Computed values

HSE06+SOC gives CaZn$_{2}$Sb$_{2}$ (space group P$\bar{3}$m1) an equilibrium electron-hole pair density of the undoped crystal at 300 K of 2.4e+16 cm⁻³, an equilibrium electron-hole pair density of the undoped crystal at 600 K of 1.3e+18 cm⁻³ and an equilibrium electron-hole pair density of the undoped crystal at 900 K of 7.1e+18 cm⁻³.